reduced-density amorphous InGaZnO4 (ρ = 4.75 g cm⁻³), Zn atom (neighbours O at 1.92, 1.97 and 2.00 Å; H at 1.65 Å; nearest metal Zn at 2.78 Å; 1.65 Å from the defect) at an O vacancy holding two H (charge 0; as two H on metals; the missing O was bonded to 1 Ga and 2 Zn; nearest metals Ga at 1.8 Å, Zn at 2.0 Å, Zn at 2.8 Å, In at 2.9 Å and Ga at 3.7 Å) | r2SCAN (remark: such values missed their lab check; a learned potential made the glass) | ⁶⁷Zn quadrupole coupling constant (C_Q) 20.5 MHz | EFG asymmetry parameter η 0.61
amorphous InGaZnO_x (In/Ga/Zn molar ratio 1/3/6), Zn atom (bonded to 4 O and 1 H; to 5 O without the defect; 2.05 Å from the defect) at an O vacancy holding one H (charge +1; as H on metal; the missing O was bonded to 2 Ga and 2 Zn; nearest metals Ga at 1.8 Å, Ga at 2.3 Å, Zn at 2.3 Å, Zn at 2.5 Å and Zn at 3.2 Å) | r2SCAN (remark: such values missed their lab check; a learned potential made the glass) | ⁶⁷Zn quadrupole coupling constant (C_Q) -22.5 MHz | EFG asymmetry parameter η 0.54
amorphous In-Ga-Zn oxide (In:Ga:Zn = 2:3:1), Zn atom (bonded to 5 O; to 4 O without the defect; 3.55 Å from the defect) at interstitial H (charge +1; as a hydroxyl; nearest metals Ga at 2.4 Å, In at 2.6 Å, In at 2.9 Å, Zn at 3.0 Å and Ga at 3.1 Å) | r2SCAN (remark: such values missed their lab check; a learned potential made the glass; includes a lasting rearrangement of the glass) | ⁶⁷Zn quadrupole coupling constant (C_Q) 17.4 MHz | EFG asymmetry parameter η 0.77
a-InZnO (In:Zn = 1:1), Zn atom (bonded to 5 O; 2.58 Å from the defect) at an O vacancy holding two H (charge 0; as two H on metals; the missing O was bonded to 4 In; nearest metals In at 2.1 Å, In at 2.2 Å, In at 2.2 Å, In at 2.3 Å and Zn at 3.5 Å) | HSE06 on r2SCAN geometries (remark: such values missed their lab check; a learned potential made the glass) | ⁶⁷Zn quadrupole coupling constant (C_Q) -9.0 MHz
amorphous InGaZnO_x (In/Ga/Zn molar ratio 4/2/3), Zn atom (bonded to 5 O at 1.97 to 2.26 Å), non-defective cell, melt-quench realization 4 | HSE06 on r2SCAN geometries (remark: such values missed their lab check; a learned potential made the glass) | ⁶⁷Zn quadrupole coupling constant (C_Q) 14.0 MHz
amorphous InGaZnO_x (In/Ga/Zn molar ratio 1/3/2), Zn atom (bonded to 5 O; to 6 O without the defect; 2.04 Å from the defect) at an O vacancy (charge 0; the missing O was bonded to 1 Ga and 3 Zn; nearest metals Zn at 1.4 Å, Ga at 1.6 Å, Zn at 2.0 Å, Zn at 2.0 Å and Ga at 3.1 Å) | r2SCAN (remark: such values missed their lab check; a learned potential made the glass; the sign means little, as η is near 1) | ⁶⁷Zn quadrupole coupling constant (C_Q) 13.0 MHz | EFG asymmetry parameter η 0.95
a-GaZnO (Ga:Zn = 1:5), Zn atom (bonded to 4 O at 1.92 to 2.01 Å), non-defective cell, melt-quench realization 1 | r2SCAN (remark: such values missed their lab check; a learned potential made the glass; the sign means little, as η is near 1) | ⁶⁷Zn quadrupole coupling constant (C_Q) 15.3 MHz | EFG asymmetry parameter η 0.96
amorphous In-Ga-Zn oxide (In:Ga:Zn = 1:2:1), Zn atom (bonded to 5 O at 1.92 to 2.32 Å), defect-free, quenched sample 2 | r2SCAN with semicore states (remark: such values missed their lab check; a learned potential made the glass) | ⁶⁷Zn quadrupole coupling constant (C_Q) 30.2 MHz
amorphous InGaZnO_x (In/Ga/Zn molar ratio 3/1/2), Zn atom (bonded to 5 O; to 3 O without the defect; 3.79 Å from the defect) at interstitial H (charge +1; as a hydroxyl; nearest metals Zn at 2.4 Å, In at 2.7 Å, In at 2.7 Å, In at 2.7 Å and Ga at 3.4 Å) | r2SCAN (remark: such values missed their lab check; a learned potential made the glass) | ⁶⁷Zn quadrupole coupling constant (C_Q) -38.4 MHz | EFG asymmetry parameter η 0.74
amorphous InGaZnO_x (In/Ga/Zn molar ratio 1/1/4), Zn atom (with a share of the trapped electrons; neighbours O at 1.90, 2.03 and 2.14 Å; nearest metal In at 2.45 Å; 2.64 Å from the defect) at interstitial H (charge -1; as a hydroxyl; nearest metals Ga at 2.5 Å, Zn at 2.6 Å, Zn at 2.6 Å, In at 2.6 Å and Zn at 2.7 Å) | r2SCAN (remark: such values missed their lab check; a learned potential made the glass; it may ionize in a larger cell; metals trap two of the electrons, and in HSE06 such forms are almost never as stable as charge +1) | ⁶⁷Zn quadrupole coupling constant (C_Q) -30.3 MHz | EFG asymmetry parameter η 0.65
amorphous InGaZnO_x (In/Ga/Zn molar ratio 5/1/6), Zn atom (bonded to 4 O at 1.92 to 2.00 Å), non-defective cell, melt-quench realization 2 | LAK on r2SCAN geometries (remark: such values missed their lab check; a learned potential made the glass) | ⁶⁷Zn quadrupole coupling constant (C_Q) 10.1 MHz
amorphous InGaZnO_x (In/Ga/Zn molar ratio 1/1/2), Zn atom (bonded to 4 O; 2.72 Å from the defect) at interstitial H (charge -1; as H on metal; nearest metals Ga at 1.7 Å, In at 1.9 Å, Zn at 2.7 Å, In at 3.1 Å and Zn at 3.2 Å) | LAK on r2SCAN geometries (remark: such values missed their lab check; a learned potential made the glass; usually not the lowest form at this charge) | ⁶⁷Zn quadrupole coupling constant (C_Q) 19.5 MHz
amorphous In-Zn oxide (In:Zn = 1:2), Zn atom (bonded to 4 O; 2.45 Å from the defect) at interstitial H (charge +1; as a hydroxyl; nearest metals Zn at 2.4 Å, Zn at 2.6 Å, Zn at 2.6 Å, In at 2.7 Å and Zn at 2.8 Å) | HSE06 on r2SCAN geometries (remark: such values missed their lab check; a learned potential made the glass; the sign means little, as η is near 1) | ⁶⁷Zn quadrupole coupling constant (C_Q) -22.3 MHz
a-InZnO (In:Zn = 1:5), Zn atom (bonded to 4 O at 1.92 to 2.02 Å), non-defective cell, melt-quench realization 2 | LAK on r2SCAN geometries (remark: such values missed their lab check; a learned potential made the glass) | ⁶⁷Zn quadrupole coupling constant (C_Q) 14.7 MHz
amorphous In-Ga-Zn oxide (In:Ga:Zn = 2:1:2), Zn atom (bonded to 4 O at 1.95 to 2.03 Å), defect-free, quenched sample 4 | r2SCAN with semicore states (remark: such values missed their lab check; a learned potential made the glass) | ⁶⁷Zn quadrupole coupling constant (C_Q) -18.6 MHz